1. GeSn5 (P3m1): PBEsol mass density 5.652 g/cm3, average nearest-neighbor distance ⟨dNN⟩ 2.733 Å, cell parameter a 4.517 Å, c lattice constant 11.08 Å, mean Sn-site bond distance (CN = 4) 2.781 Å
2. HgPbPt10Si2 (#47), (100) in-plane biaxial strain of -1.5%: LDA DOS within ~0.4 eV of EF 0.443 states/eV per atom